Calculated properties

Task: estimate the r2SCAN result for the (100) surface of BaZnClF₃ [Cmc2₁, no. 36].
Answer: surface energy 0.31 J/m²

Q: What does r2SCAN with independent particles and HSE06's gap give for SrHg3Ti4O12 [R-3] (gap: HSE06, wavelength: 450, thickness: 500)?
A: The polarization anisotropy of the absorption onset is 0.02 eV, the α at λ = 450 nm is 0.00 per μm, the photovoltaic efficiency limit for an absorber thickness of 500 nm is 0.7 %, the ion-clamped dielectric constant within the independent-particle approximation (IPA) is 5.87 and the reciprocal dispersive power is 15.6.